First-principles data

Task: estimate the HSE06 result for BaFeH₈ (I-4m2, tetragonal).
Answer: magnetization M 0.00 μ_B/atom

Q: What does r2SCAN give for Be₂Re₃Si₄ (C2, monoclinic)?
A: The magnetization M is 0.00 μ_B/atom.